formula	space group	case	experimental value	theory	remark	result
Pb7S2Te5	C2/m	neutral Pb interstitial, 42-atom cell, from the pure elements	-	DFT (PBEsol)	-	defect formation energy 2.4 eV
ordered In0.5Ga0.5Te	-	neutral In vacancy (V_In) in a sheet, 36-atom cell, chemical potentials of the pure elements	-	r2SCAN+SOC	doubtful: it includes the strain energy of another functional's geometry	defect formation energy 2.8 eV
Ti2TaNbCo12	I4/mmm, #139	-	-	DFT (PBE)	-	net moment 0.5 μB/atom
Ge2BiSbTe5	R3m	neutral Ge vacancy (site 2 of 2), 36-atom cell	-	HSE06 hybrid DFT	-	calculated widest gap near the Fermi level 0.409 eV; calculated gap between filled and empty levels 0.000 eV
Ta2CSe	P-6m2, #187	-	-	SevenNet-0 (machine-learned potential)	-	energy of formation -0.5 eV/atom
quartz (SiO2)	P3221, #154	neutral Si vacancy (V_Si), 27-atom simulation cell	undoped SiO2 (quartz, P3121): band gap 9.0 eV (approximate)	r2SCAN meta-GGA	-	calculated widest gap near the Fermi level 4.279 eV; calculated gap between filled and empty levels 0.930 eV
HfZrCN	P3m1, #156	W-on-Zr substitution (W_Zr), 11.1% W doping	-	DFT (PBE)	-	density of states within about 0.4 eV of the Fermi level 0.308 states/eV per atom
BaCa2NBi	P4/mmm, #123	-	-	PET-OMAD-S (machine-learned potential)	doubtful: the cell and its end members may not have kept one structure	energy of mixing from Ba3NBi and Ca3NBi in the Pm-3m structure 82.09 meV/atom
FeCoNi2	P4mm	(110) surface, 3.5 Å film	-	DFT (PBEsol)	-	surface energy 2.7 J/m2
LiMg2 (10-10)	R32, #155	film thickness 6.3 Å	-	DFT (PBE)	-	mean distance to the nearest neighbour 3.036 Å; distance between the film's outermost nuclei 4.894 Å; shortest distance between two atoms 3.002 Å
InGa3Se3S	P3m1, #156	Sn-on-In substitution (Sn_In), 1 in every 4, with +2% equibiaxial strain parallel to (0001) in the ordered crystal's frame	-	PBE+D3(BJ)	-	substitution energy 1.1 eV
zinc-blende SiGe	F-43m	As substituting for Ge, 12.5% As	-	HSEsol	doubtful: the moment doesn't fit the electron count, so bands are partly filled on this k-mesh	calculated gap between filled and empty levels 0.000 eV; net spin moment of the cell 0.750 μB; largest spin moment on one atom 0.065 μB
NaCl-type SrO	-	N-on-O substitution (N_O), 1/16 substitution	-	AM05	-	net spin moment of the cell 0.999 μB; largest spin moment on one atom 0.513 μB
Ti3Pt3Ge2Si	P3m1	(11-20) surface, 6.3 Å film	-	DFT (PBE)	-	work function 4.3 eV
MgZn7O8	Pm	neutral O vacancy (site 3 of 8), 32-atom cell	-	DFT (PBE)	-	mean outward shift of the defect site's first shell of neighbours -0.185 Å; largest shift of a host atom 0.220 Å
ordered NiP0.5As0.5	C2/m, #12	-	-	DFT (PBEsol)	-	energy of formation -0.4 eV/atom
ordered Zr0.25Hf0.75O2	C222, #21	-	-	PBE+U	doubtful	hole mass (harmonic mean over directions) 1.899 m_e
Ga2AsSb	P3m1	(11-20) surface, 8.3 Å film	-	DFT (PBEsol)	-	electron affinity 3.9 eV
ordered GeTe0.5Se0.5 (11-20)	R3m, #160	film thickness 4.0 Å	-	DFT (PBE)	doubtful: it includes the strain energy of another functional's geometry	surface energy 0.2 J/m2
ZrCu2Cd	Fm-3m, #225	-	-	DFT (PBE)	-	energy of formation -0.2 eV/atom
Ni2Al5	P63/mmc, #194	neutral interstitial C (C_i), 28-atom simulation cell	-	DFT-LDA	-	density of states within about 0.4 eV of the Fermi level 0.350 states/eV per atom
HfNI	R-3m, #166	two-dimensional structure, 1 monolayer	-	PBE+D3(BJ)	-	electron affinity 4.0 eV
Ti3NiSi4	Pm, #6	neutral native Ti interstitial (Ti_i), 32-atom simulation cell	-	DFT (PBEsol)	-	largest shift of a host atom 1.543 Å
zinc-blende AlP	-	neutral native Al interstitial (Al_i), P-rich environment, 32 atoms per supercell	-	DFT (PBEsol)	-	defect formation energy 4.7 eV
clinopyroxene MgGeO3	C2/c	(001) surface, 5.1 Å film	-	DFT (PBE)	-	electron affinity 3.4 eV
B1 NaI	-	Li-on-Na substitution (Li_Na), 1/16 substitution	-	DFT-LDA	doubtful: it includes the strain energy of another functional's geometry	substitution energy 0.1 eV
cubic CdF2 (111)	-	film thickness 12.7 Å	CdF2 (fluorite, Fm-3m): electron affinity 4 eV (single crystal, photoemission yield)	DFT (PBE)	-	electron affinity 5.3 eV
YInN2 (110)	P4/mmm, #123	film thickness 7.2 Å	-	vdW-DF-cx	-	work function 3.7 eV
Bi3SbSe3Te3	Pm, #6	two-dimensional structure, 1 monolayer	-	PBE+D3(BJ)	-	cleavage energy 0.4 J/m2
HfSeS	P-3m1, #164	I-on-Se substitution (I_Se) (site 1 of 2), 1/16 substitution	-	vdW-DF-cx	-	calculated gap between filled and empty levels 0.000 eV
Nb2CN (100)	Imm2, #44	film thickness 6.0 Å	-	DFT (PBE)	-	surface energy 2.7 J/m2
Hf4AlN3	P63/mmc, #194	neutral Hf vacancy (V_Hf) (6-fold site), 48-atom cell, chemical potentials of the pure elements	-	DFT (PBE)	doubtful	defect formation energy 2.7 eV